First-principles data

With r²SCAN, we obtain for CoUSe3 (space group Pnma) a site moments (Co) of 1.17 μB and a site moments (U) of 1.97 μB.
With r²SCAN, we obtain for Sc3Ru2Ga4 (space group C2/m) a colour CIELAB (L*) of 77, a colour CIELAB (a*) of 2, a colour CIELAB (b*) of 2 and a colour CIELAB (C*) of 3.
With r2SCAN+rVV10, we obtain for Li₂Cs₂P₂Se₆ (space group C2/m, No. 12) an energy above hull of 23 meV/atom, a cohesive energy of 3.26 eV/atom and a density of 3.80 g/cm³.
With r²SCAN, we obtain for AlCuPdTi (space group F4̄3m, No. 216) an interband ε2 (0.5 eV) of 4.7, an interband ε2 (0.75 eV) of 38, an interband ε2 (1 eV) of 47, an interband ε2 (1.25 eV) of 34, an interband ε2 (1.5 eV) of 21 and an interband ε2 (2 eV) of 15.